zinc beryllium oxide ZnBe<sub>3</sub>O<sub>4</sub> (space group No. 121), point defect V<sub>O</sub><sup>0</sup>, μ_O at the O-rich limit by r2SCAN → E<sub>form</sub> 6.0 eV
DyCu2Ge2 (space group I4/mmm), (103) surface, ending in Cu over Ge by r2SCAN → vertical relaxation of surface copper (negative towards the centre of the slab) -0.39 Å
Sr5Al2As6 (space group Pbam), (110) surface, ending in Al over As by r²SCAN+rVV10 → work function Φ 4.5 eV
platinum aluminum silicide Pt<sub>4</sub>AlSi<sub>3</sub> (space group No. 6), (100)-oriented surface, Si-terminated, with 2 Pt, Si and Al beneath by r2SCAN → work function Φ 5.1 eV
LuYO<sub>2</sub>(O<sub>2</sub>) (space group No. 8), point defect V<sub>Y</sub> by HSE06 → (2-/3-) charge transition level above the VBM 1.95 eV, (2-/3-) charge transition level below the CBM 3.91 eV
sodium yttrium ruthenium hydride NaYRuH<sub>6</sub> (space group No. 216), point defect Zr<sub>Y</sub> by HSE06 → (+/0) charge transition level above the VBM 3.70 eV, (+/0) charge transition level below the CBM 0.25 eV
Tm3Fe4Ge4 (space group Immm), (101) surface, ending in half a plane of Tm over Tm and Ge by r2SCAN → vertical relaxation of surface thulium (negative towards the centre of the slab) -0.43 Å
graphite (carbon) (space group No. 194), indium dissolved at low concentration by r²SCAN+rVV10 (remark: it replaces C) → heat of solution with respect to the pure elemental solute 9.57 eV, heat of solution ΔH<sub>sol</sub> at the solubility limit 9.57 eV, solute relaxation volume 9.3 Å³ per solute atom, strongest impurity–vacancy binding energy (vacancy on a neighbouring site) 9.26 eV
chalcopyrite CuGaSe2 (space group I-42d), Ga on Se's site by HSE06 (remark: further charges may be stable) → (0/-) charge transition level above the VBM 1.14 eV, (0/-) charge transition level below the CBM 0.28 eV
Ba<sub>5</sub>Si<sub>2</sub>N<sub>6</sub> (space group No. 19), point defect K<sub>Ba</sub>, 4a site at (0.17, 0.74, 0.23) by r²SCAN with HSE06 band edges (remark: further charges may be stable) → (0/-) charge transition level above the VBM 0.56 eV, (0/-) charge transition level below the CBM 1.91 eV
Zn<sub>2</sub>Si<sub>2</sub>SbAs<sub>3</sub> (space group No. 5), point defect Al<sub>Zn</sub> by HSE06 → (+/0) charge transition level above the VBM 1.37 eV, (+/0) charge transition level below the CBM 0.01 eV
monoclinic hafnium oxide (space group No. 14), point defect C<sub>O</sub>, on the 4e position, fractional coordinates 0.43, 0.17, 0.66 by r²SCAN with HSE06 band edges → number of unpaired electrons (q = +4) 0.00, number of unpaired electrons (q = +3) 1, number of unpaired electrons (q = +2) 0.00, number of unpaired electrons (q = +1) 1, number of unpaired electrons (q = 0) 0.00, number of unpaired electrons (q = -1) 1
MgO (magnesium oxide), Na<sub>Mg</sub>–Na<sub>Mg</sub> complex by PBE0 → binding energy E<sub>b</sub> ((Na<sub>Mg</sub>-Na<sub>Mg</sub>)<sup>0</sup> formed from Na<sub>Mg</sub><sup>0</sup> + Na<sub>Mg</sub><sup>0</sup>, positive means attraction) 0.60 eV, binding energy E<sub>b</sub> ((Na<sub>Mg</sub>-Na<sub>Mg</sub>)<sup>-</sup> formed from Na<sub>Mg</sub><sup>-</sup> + Na<sub>Mg</sub><sup>0</sup>, positive means attraction) 0.32 eV, binding energy E<sub>b</sub> ((Na<sub>Mg</sub>-Na<sub>Mg</sub>)<sup>2-</sup> formed from Na<sub>Mg</sub><sup>-</sup> + Na<sub>Mg</sub><sup>-</sup>, positive means attraction) -0.41 eV
Ru<sub>0.75</sub>Ti<sub>0.25</sub> (space group No. 194), configurationally random alloy by r2SCAN → mixing enthalpy -199.6 meV atom⁻¹, mixing enthalpy interaction parameter -1.064 eV per shared site, D<sub>calc</sub> 10.32 g/cm³, V/V<sub>Vegard</sub> − 1 -1.8 %
InNbO4 (space group C2/m), (110) surface, ending in O over O and In by r2SCAN → γ<sub>surf</sub> 0.8 J/m2
strontium rhodium tantalum oxide Sr<sub>4</sub>RhTaO<sub>8</sub> (space group No. 65), point defect V<sub>O</sub>, lattice site 4i, frac. coords [0, 0.16, 0] by r²SCAN with HSE06 band edges (remark: further charges may be stable) → (2+/+) charge transition level above the VBM 0.69 eV, (2+/+) charge transition level below the CBM 2.81 eV, (+/0) charge transition level above the VBM 1.45 eV, (+/0) charge transition level below the CBM 2.04 eV
Zn4SeS3 (space group R3m), Se on Zn's site, site 3a at 0 0 0.5 by DD-RSH-CAM (remark: further charges may be stable) → (2+/+) charge transition level above the VBM 0.23 eV, (2+/+) charge transition level below the CBM 3.11 eV, (+/0) charge transition level above the VBM 0.65 eV, (+/0) charge transition level below the CBM 2.70 eV, (0/-) charge transition level above the VBM 2.06 eV, (0/-) charge transition level below the CBM 1.28 eV
In<sub>2</sub>TeSe (space group No. 187), (0001)-oriented surface, Te-terminated, with In beneath, from the bulk band edges by r²SCAN+rVV10 → E<sub>vac</sub> − E<sub>VBM</sub> 5.1 eV
indium aluminum oxide In<sub>3</sub>AlO<sub>6</sub> (space group No. 148), point defect Mg<sub>Al</sub>, 3b position, fractional coordinates 0, 0, 0.5, optimal growth conditions for forming the defect by r²SCAN with HSE06 band edges (remark: further charges may be stable) → formation energy at the VBM for charge state +1 2.50 eV, formation energy at the VBM for charge state 0 2.21 eV, formation energy at the VBM for charge state -1 3.07 eV
LiAsSe<sub>2</sub> (space group No. 9), point defect Sn<sub>As</sub> by HSE06 → (0/-) charge transition level above the VBM 0.75 eV, (0/-) charge transition level below the CBM 0.53 eV
ZnInGaO<sub>4</sub> (indium gallium zinc oxide) (space group No. 160), point defect Sb<sub>Zn</sub> by HSE06 → (3+/+) charge transition level above the VBM 2.31 eV, (3+/+) charge transition level below the CBM 0.72 eV
CaF<sub>2</sub> (calcium fluoride) (space group No. 225), V<sub>Ca</sub>–Y<sub>Ca</sub> complex by PBE0 (remark: the host may rearrange around Y_Ca–v_Ca(-3); at or just beyond a band edge in HSE06) → (-/3-) charge transition level above the VBM 9.94 eV, (-/3-) charge transition level below the CBM 0.27 eV
barium yttrium oxide Ba<sub>2</sub>Y<sub>2</sub>O<sub>5</sub> (space group No. 12), point defect V<sub>Ba</sub> by r²SCAN with HSE06 band edges (remark: further charges may be stable) → number of unpaired electrons (q = +2) 0.00, number of unpaired electrons (q = 0) 0.00, number of unpaired electrons (q = -1) 1, number of unpaired electrons (q = -2) 0.00
Hf<sub>4</sub>FeCo intermetallic (space group No. 97), (110)-oriented surface, terminated by a half layer of Hf, with Hf beneath by r2SCAN → average surface stress (f<sub>xx</sub> + f<sub>yy</sub>)/2 (positive in tension) 2.0 N/m
gamma-calcium orthogermanate, point defect N<sub>O</sub>, crystallographic site 4c, frac. coords. [0.41, 0.25, 0.26] by r²SCAN with HSE06 band edges → emission FWHM at 300 K for hole capture in charge state -1 0.64 eV
LaNiC<sub>2</sub> (lanthanum nickel carbide) (space group No. 38), (100)-oriented surface, terminated by a half layer of La, with NiC<sub>2</sub> beneath by r2SCAN → average surface stress (f<sub>xx</sub> + f<sub>yy</sub>)/2 (positive in tension) 1.3 N/m
Ti4GaC2 (space group Cmcm), (001) surface, ending in Ti over C by r2SCAN → work function Φ 3.1 eV
SrAu<sub>2</sub>Al intermetallic (space group No. 62), (100)-oriented surface, Au-terminated, with SrAu beneath by r2SCAN → γ<sub>surf</sub> 1.0 J/m2
NiCu<sub>7</sub> intermetallic (space group No. 225), point defect V<sub>Ni</sub><sup>0</sup>, μ_Ni at the Ni-rich limit by r2SCAN → E<sub>form</sub> 1.3 eV
BaZnAsF (space group P4/nmm), self-trapped hole by r2SCAN (remark: no self-trapped carrier was found) → trapping energy 0.00 eV
Cd<sub>2</sub>Sn<sub>2</sub>SbP<sub>3</sub> (space group No. 5), point defect Nb<sub>Sn</sub>, at the chemical potential limit most favorable to the defect by r²SCAN+rVV10 with HSE06 band edges → formation energy at the VBM for charge state +1 1.80 eV, formation energy at the VBM for charge state 0 2.21 eV, formation energy at the VBM for charge state -1 3.26 eV
HfZrO<sub>4</sub> (HZO) (space group No. 7), H<sub>i</sub>–Ta<sub>Hf</sub> complex, compositionally ordered alloy by HSE06 (remark: some electrons of Ta_Hf–H_i(-3) may be the host's own) → (2-/3-) charge transition level above the VBM 5.14 eV, (2-/3-) charge transition level below the CBM 0.44 eV